DFT results

At the r2SCAN meta-GGA level, ZrSnTe3 [Fddd] shows a magnetization M of 0.00 μ_B/atom.

According to r2SCAN+U, rhombohedral NiSnO$_{3}$ [R3c] has a magnetization M of 0.00 μ_B/atom.

According to r2SCAN+rVV10, hexagonal MoB$_{2}$S$_{4}$ [P$\bar{6}$m2] has a magnetization M of 0.00 μ_B/atom.

According to r2SCAN+U, monoclinic Mo$_{2}$O$_{4}$(P$_{2}$O$_{7}$) [Cc] has a magnetization M of 0.00 μ_B/atom.

At the r2SCAN+rVV10 level, cubic ScPtP [F$\bar{4}$3m] shows a magnetization M of 0.00 μ_B/atom.

According to HSE06 hybrid DFT, tetragonal Bi$_{6}$O$_{6}$TeCl$_{4}$ [I4/mmm] has a magnetization M of 0.00 μ_B/atom.

According to r2SCAN+rVV10, Li4CuAgSb2 [P-4m2] has a magnetization M of 0.00 μ_B/atom.

According to r2SCAN+rVV10, monoclinic KNaCu$_{6}$S$_{4}$ [Cm] has a magnetization M of 0.00 μ_B/atom.

According to r2SCAN meta-GGA, hexagonal V$_{2}$GaN [P6$_{3}$/mmc] has a magnetization M of 0.00 μ_B/atom.

At the r2SCAN meta-GGA level, hexagonal TaNbN$_{2}$ [P$\bar{6}$] shows a magnetization M of 0.00 μ_B/atom.

At the r2SCAN+rVV10 level, orthorhombic Ge$_{3}$Te$_{2}$Se$_{6}$ [Cccm] shows a magnetization M of 0.00 μ_B/atom.

At the r2SCAN+U level, orthorhombic BiCu$_{2}$O$_{2}$(AsO$_{4}$) [Pnma] shows a magnetization M of 0.00 μ_B/atom.

At the r2SCAN meta-GGA level, rhombohedral Sr$_{6}$YAl(BO$_{3}$)$_{6}$ [R$\bar{3}$] shows a magnetization M of 0.00 μ_B/atom.

According to r2SCAN meta-GGA, orthorhombic Ir$_{4}$BeSi$_{2}$ [Pnma] has a magnetization M of 0.00 μ_B/atom.

At the r2SCAN meta-GGA level, ScTi2B2N2 [R-3m] shows a magnetization M of 0.00 μ_B/atom.

At the r2SCAN meta-GGA level, orthorhombic Tl$_{2}$Cu$_{2}$SiTe$_{4}$ [Ibam] shows a magnetization M of 0.00 μ_B/atom.